First-principles data

6R-tantalum(IV) selenide (#160), substitutional Hf on the Ta site (site 2 of 2), 5.56% Hf by rVV10 (remark: doubtful: the cells may differ in a second way, such as a distortion that only some of them made, so their differences needn't come from the stated change) -> density of states within about 0.4 eV of the Fermi level 0.536 states/eV per atom
Mg2Ti4CN (#164), substitutional B on the C site, 1 in 4 by hybrid DFT (HSE06) -> substitution energy 1.47 eV
NbW2Mo (Immm) by HISS -> calculated band gap 0.00 eV
MgTiPt6 (#123), neutral Ti vacancy, 32-atom cell, from the pure elements by hybrid DFT (HSE06) (remark: doubtful: it includes the strain energy of another functional's geometry) -> defect formation energy 5.31 eV